1. ZrRh3Zn2 [P-3m1], vanadium-on-Zr substitution, 1 in every 6 substituted: r2SCAN lattice parameter a 4.346 Å, unit-cell parameter c 10.60 Å, mean dopant-site bond length (CN = 14) 2.799 Å, volumetric strain based on volume per atom -1.527 %